crystal & space group & system & functional & result \\
\hline
Sc2C & P-3m1 & (10-10) surface, 8.5 Å film & PBEsol & density of states within about 0.2 eV of the Fermi energy 1.133 states/eV per atom \\
CaYS2 & - & (110) film, about 11 Å thick ({100} on the underlying cubic axes) & AM05 & density of states within about 0.2 eV of the Fermi energy 0.271 states/eV per atom \\
InTa$_4$Se$_4$S$_4$ & F$\bar{4}$3m, no. 216 & (001)-oriented surface, film thickness 15.6 Å & r2SCAN+SOC & density of states within about 0.2 eV of the Fermi energy 0.377 states/eV per atom \\
Sr2Ga3 & Cmcm & (001) surface, 4.3 Å film & LDA & density of states within about 0.2 eV of the Fermi energy 0.509 states/eV per atom \\
GaInCa$_3$ & Cmcm, no. 63 & (001)-oriented surface, film thickness 5.3 Å & HSE06 & density of states within about 0.2 eV of the Fermi energy 0.470 states/eV per atom \\
CrW$_2$ & I4/mmm, no. 139 & - & HSEsol & density of states within about 0.2 eV of the Fermi energy 0.367 states/eV per atom; average electron speed at the Fermi level 7.415 10⁵ m/s \\
InCu & - & film with its surfaces parallel to the (10$\bar{1}$0) planes, ca. 11 Å thick & PBEsol & density of states within about 0.2 eV of the Fermi energy 0.425 states/eV per atom \\
MoO$_2$ & - & film with its surfaces parallel to the (111) planes, ~8 Å thick, outermost O replaced by S & LDA & density of states within about 0.2 eV of the Fermi energy 0.721 states/eV per atom; spin polarization near the Fermi level -5.10 %; largest on-site spin moment 1.361 μB \\